DFT results

| compound | case | theory | remark | shortest C–Mo bond length between adsorbate and surface [Å] | shortest H–Mo bond length between adsorbate and surface [Å] | longest intra-adsorbate C-H bond length [Å] | longest C-C bond length in the adsorbate [Å] |
|---|---|---|---|---|---|---|---|
| adsorbed CH2CHCCH2 on Mo(110) with preadsorbed O at 8.0 atoms/nm² | lateral cell area: 1.12 nm² | rev-vdW-DF2 | the layer rearranges into a higher form than its reference, and a lower one may exist | 2.11 | 2.06 | 1.17 | 1.49 |